Computed values

r²SCAN gives an O atom (bonded to 2 Ga and 1 Zn; 2.32 Å from the defect) at interstitial H (charge -1; as a hydroxyl; nearest metals Ga at 2.3 Å, Zn at 2.4 Å, Ga at 2.6 Å, Ga at 2.7 Å and Zn at 2.8 Å) in amorphous Ga-Zn oxide (Ga:Zn = 1:2) (remark: such values missed their lab check; a learned potential made the glass; it may ionize in a larger cell; metals trap two of the electrons, and in HSE06 such forms are almost never as stable as charge +1) a quadrupole coupling C_Q of ¹⁷O of 4.19 MHz and a field-gradient asymmetry η of 0.88. r²SCAN gives an O atom (bonded to 3 Ga; 3.94 Å from the defect) at interstitial H (charge +1; as a hydroxyl; nearest metals Zn at 2.4 Å, Ga at 2.6 Å, In at 2.7 Å, Ga at 2.9 Å and Ga at 3.3 Å) in In-Ga-Zn oxide (amorphous, 1:4:1 metal atomic ratio) (remark: such values missed their lab check; a learned potential made the glass) a quadrupole coupling C_Q of ¹⁷O of 4.87 MHz and a field-gradient asymmetry η of 0.21. HSE06 on r²SCAN geometries gives an O atom (of a hydroxyl; neighbours Zn at 1.99 Å (which has 5 O), Zn at 2.05 Å (4 O); H at 0.969 Å; 0.97 Å from the defect) at interstitial H (charge -1; as a hydroxyl; nearest metals Zn at 2.3 Å, Zn at 2.4 Å, Zn at 2.5 Å, In at 2.5 Å and Zn at 2.8 Å) in In-Ga-Zn oxide (amorphous, 5:1:6 metal atomic ratio) (remark: such values missed their lab check; a learned potential made the glass; it may ionize in a larger cell; metals trap two of the electrons, and in HSE06 such forms are almost never as stable as charge +1) a quadrupole coupling C_Q of ¹⁷O of -6.38 MHz and a field-gradient asymmetry η of 0.65. HSE06 on r²SCAN geometries gives an O atom (bonded to 2 In and 2 Ga; 3.37 Å from the defect) at interstitial H (charge +1; as a hydroxyl; nearest metals Zn at 2.2 Å, Zn at 2.6 Å, Ga at 2.7 Å, Ga at 2.8 Å and In at 2.9 Å) in In-Ga-Zn oxide (amorphous, 1:2:1 metal atomic ratio) (remark: such values missed their lab check; a learned potential made the glass) a quadrupole coupling C_Q of ¹⁷O of -2.74 MHz. r²SCAN gives an O atom (bonded to 2 Ga; 3.89 Å from the defect) at an O vacancy (charge +2; the missing O was bonded to 3 Ga; nearest metals Ga at 1.8 Å, Ga at 2.5 Å, Ga at 2.5 Å, Ga at 2.5 Å and Ga at 3.1 Å) in amorphous Ga2O3 (remark: such values missed their lab check; a learned potential made the glass; includes a lasting rearrangement of the glass) a quadrupole coupling C_Q of ¹⁷O of 4.86 MHz and a field-gradient asymmetry η of 0.71. HSE06 on r²SCAN geometries predicts that an O atom (neighbours Ga at 1.76 Å (which has 3 O), In at 2.06 Å (6 O), Zn at 2.17 Å (5 O); 3.11 Å from the defect) at an O vacancy (charge +2; the missing O was bonded to 2 In and 2 Ga; nearest metals Ga at 2.4 Å, In at 2.5 Å, Ga at 2.6 Å, In at 2.9 Å and In at 3.6 Å) in In-Ga-Zn oxide (amorphous, 2:3:1 metal atomic ratio) (remark: such values missed their lab check; a learned potential made the glass) has a quadrupole coupling C_Q of ¹⁷O of 6.40 MHz and a field-gradient asymmetry η of 0.64. LAK on r²SCAN geometries predicts that an O atom (bonded to 3 In and 1 Ga; 2.67 Å from the defect) at an O vacancy holding one H (charge +1; as H on metal; the missing O was bonded to 3 In and 1 Ga; nearest metals In at 2.1 Å, In at 2.1 Å, Ga at 2.4 Å, In at 2.6 Å and In at 3.6 Å) in amorphous In-Ga oxide (In:Ga = 3:1) (remark: such values missed their lab check; a learned potential made the glass) has a quadrupole coupling C_Q of ¹⁷O of 4.35 MHz. r²SCAN gives an O atom (bonded to 1 Ga and 2 Zn; to 1 Ga and 3 Zn without the defect; 3.60 Å from the defect) at interstitial H (charge +1; as a hydroxyl; nearest metals Zn at 2.4 Å, Zn at 2.5 Å, Zn at 2.5 Å, Zn at 2.6 Å and Zn at 2.8 Å) in non-crystalline Ga-Zn oxide of metal composition Ga:Zn = 1:5 (remark: such values missed their lab check; a learned potential made the glass; includes a lasting rearrangement of the glass) a quadrupole coupling C_Q of ¹⁷O of 3.96 MHz and a field-gradient asymmetry η of 0.33. r²SCAN with semicore states gives an O atom (bonded to 2 Ga and 2 Zn at 1.88 to 2.12 Å) in amorphous Ga-Zn oxide (Ga:Zn = 1:1) (defect-free, quenched sample 6) (remark: such values missed their lab check; a learned potential made the glass) a quadrupole coupling C_Q of ¹⁷O of 2.98 MHz. r²SCAN with semicore states gives an O atom (bonded to 2 In and 1 Zn at 1.92 to 2.25 Å) in non-crystalline In-Zn oxide of metal composition In:Zn = 1:1 (defect-free, melt-quenched sample 7) (remark: such values missed their lab check; a learned potential made the glass; the sign means little, as η is near 1) a quadrupole coupling C_Q of ¹⁷O of -4.35 MHz. r²SCAN predicts that an O atom (bonded to 1 In and 2 Zn; 3.64 Å from the defect) at interstitial H (charge -1; as a hydroxyl; nearest metals Zn at 2.4 Å, In at 2.6 Å, Ga at 2.6 Å, In at 2.7 Å and In at 2.9 Å) in In-Ga-Zn oxide (amorphous, 3:1:1 metal atomic ratio) (remark: such values missed their lab check; a learned potential made the glass; metals trap two of the electrons, and in HSE06 such forms are almost never as stable as charge +1; includes a lasting rearrangement of the glass) has a quadrupole coupling C_Q of ¹⁷O of 3.99 MHz and a field-gradient asymmetry η of 0.44. LAK on r²SCAN geometries predicts that an O atom (bonded to 2 In and 2 Zn at 1.98 to 2.16 Å) in non-crystalline In-Zn oxide of metal composition In:Zn = 1:5 (defect-free, melt-quenched sample 6) (remark: such values missed their lab check; a learned potential made the glass) has a quadrupole coupling C_Q of ¹⁷O of 4.28 MHz. HSE06 on r²SCAN geometries gives an O atom (bonded to 3 In; 3.96 Å from the defect) at an O vacancy (charge 0; the missing O was bonded to 1 In and 2 Ga; nearest metals Ga at 1.7 Å, Ga at 2.0 Å, In at 2.4 Å, In at 2.9 Å and Ga at 3.7 Å) in amorphous In-Ga oxide (In:Ga = 2:1) (remark: such values missed their lab check; a learned potential made the glass; it may ionize in a larger cell) a quadrupole coupling C_Q of ¹⁷O of 4.03 MHz. HSE06 on r²SCAN geometries predicts that an O atom (neighbours Zn at 1.92 Å (which has 4 O), Zn at 1.93 Å (4 O), Zn at 1.97 Å (4 O), Zn at 1.97 Å (3 O); 2.5 Å from the defect) at an O vacancy with one H 2.4 Å away (charge -1; as H on metal; the missing O was bonded to 1 In and 3 Zn; the metals nearest to the vacant site are In at 1.7 Å, Zn at 1.8 Å, Zn at 2.0 Å, Zn at 2.3 Å and In at 3.3 Å) in amorphous In-Zn oxide (In:Zn = 1:3) (remark: such values missed their lab check; a learned potential made the glass; it may ionize in a larger cell; metals trap two of the electrons, and in HSE06 such forms are almost never as stable as charge +1) has a quadrupole coupling C_Q of ¹⁷O of -1.11 MHz and a field-gradient asymmetry η of 0.21. LAK on r²SCAN geometries predicts that an O atom (bonded to 3 In and 1 Zn; 2.94 Å from the defect) at an O vacancy holding one H (charge +1; as H on metal; the missing O was bonded to 1 In and 2 Zn; nearest metals Zn at 1.8 Å, In at 2.0 Å, Zn at 2.6 Å, Zn at 3.4 Å and Zn at 3.4 Å) in In-Ga-Zn oxide (amorphous, 2:1:3 metal atomic ratio) (remark: such values missed their lab check; a learned potential made the glass) has a quadrupole coupling C_Q of ¹⁷O of -2.58 MHz. LAK on r²SCAN geometries predicts that an O atom (bonded to 1 In and 2 Ga at 1.85 to 2.09 Å) in non-crystalline In-Ga oxide of metal composition In:Ga = 1:2 (defect-free, melt-quenched sample 7) (remark: such values missed their lab check; a learned potential made the glass) has a quadrupole coupling C_Q of ¹⁷O of 5.63 MHz. LAK on r²SCAN geometries gives an O atom (bonded to 2 Ga and 1 Zn; 2.96 Å from the defect) at an O vacancy holding one H (charge +1; as H on metal; the missing O was bonded to 2 Ga and 1 Zn; nearest metals Zn at 1.7 Å, Ga at 1.8 Å, Ga at 3.1 Å, Ga at 3.3 Å and Ga at 3.3 Å) in non-crystalline Ga-Zn oxide of metal composition Ga:Zn = 2:1 (remark: such values missed their lab check; a learned potential made the glass) a quadrupole coupling C_Q of ¹⁷O of 5.08 MHz. r²SCAN gives an O atom (bonded to 2 In and 1 Ga; 3.77 Å from the defect) at interstitial H (charge -1; as a hydroxyl; nearest metals In at 2.6 Å, In at 2.7 Å, In at 2.7 Å, In at 3.0 Å and In at 3.1 Å) in In-Ga-Zn oxide (amorphous, 4:1:1 metal atomic ratio) (remark: such values missed their lab check; a learned potential made the glass; it may ionize in a larger cell; metals trap two of the electrons, and in HSE06 such forms are almost never as stable as charge +1) a quadrupole coupling C_Q of ¹⁷O of 5.40 MHz and a field-gradient asymmetry η of 0.25. LAK on r²SCAN geometries predicts that an O atom (bonded to 2 In, 1 Ga and 1 Zn; 3.98 Å from the defect) at an O vacancy holding one H (charge +1; as H on metal; the missing O was bonded to 1 In and 2 Ga; nearest metals Ga at 1.7 Å, Ga at 2.2 Å, In at 2.3 Å, In at 3.0 Å and Zn at 3.4 Å) in In-Ga-Zn oxide (amorphous, 2:1:1 metal atomic ratio) (remark: such values missed their lab check; a learned potential made the glass) has a quadrupole coupling C_Q of ¹⁷O of -3.40 MHz. HSE06 on r²SCAN geometries gives an O atom (bonded to 2 In and 1 Ga; 3.40 Å from the defect) at an O vacancy (charge +2; the missing O was bonded to 2 In and 1 Zn; nearest metals Zn at 1.7 Å, In at 2.5 Å, In at 2.6 Å, In at 3.4 Å and In at 3.5 Å) in In-Ga-Zn oxide (amorphous, 10:1:1 metal atomic ratio) (remark: such values missed their lab check; a learned potential made the glass) a quadrupole coupling C_Q of ¹⁷O of 4.79 MHz. r²SCAN with semicore states gives an O atom (bonded to 2 In and 2 Zn at 1.94 to 2.14 Å) in non-crystalline In-Zn oxide of metal composition In:Zn = 1:2 (defect-free, melt-quenched sample 3) (remark: such values missed their lab check; a learned potential made the glass) a quadrupole coupling C_Q of ¹⁷O of 2.17 MHz. LAK on r²SCAN geometries gives an O atom (bonded to 3 In and 1 Zn; 2.65 Å from the defect) at an O vacancy with one H 2.8 Å away (charge -1; as H on metal; the missing O was bonded to 2 In and 1 Zn; the metals nearest to the vacant site are In at 1.8 Å, Zn at 1.9 Å, In at 2.5 Å, Zn at 2.7 Å and In at 3.6 Å) in amorphous In-Zn oxide (In:Zn = 5:1) (remark: such values missed their lab check; a learned potential made the glass; it may ionize in a larger cell; metals trap two of the electrons, and in HSE06 such forms are almost never as stable as charge +1) a quadrupole coupling C_Q of ¹⁷O of 1.33 MHz. HSE06 on r²SCAN geometries predicts that an O atom (bonded to 2 In and 2 Zn; 3.47 Å from the defect) at an O vacancy with one H 2.7 Å away (charge -1; as H on metal; the missing O was bonded to 1 In and 3 Zn; the metals nearest to the vacant site are In at 1.4 Å, Zn at 2.2 Å, Zn at 2.4 Å, Zn at 3.0 Å and In at 3.2 Å) in amorphous-phase InGaZnO$_4$ (remark: such values missed their lab check; a learned potential made the glass; metals trap two of the electrons, and in HSE06 such forms are almost never as stable as charge +1; includes a lasting rearrangement of the glass) has a quadrupole coupling C_Q of ¹⁷O of 3.80 MHz. LAK on r²SCAN geometries gives an O atom (bonded to 2 Ga and 1 Zn; 3.47 Å from the defect) at interstitial H (charge -1; as H on metal; nearest metals Ga at 1.6 Å, Ga at 2.0 Å, Ga at 2.9 Å, In at 3.0 Å and Zn at 3.3 Å) in In-Ga-Zn oxide (amorphous, 1:3:6 metal atomic ratio) (remark: such values missed their lab check; a learned potential made the glass; usually not the lowest form at this charge) a quadrupole coupling C_Q of ¹⁷O of 5.31 MHz.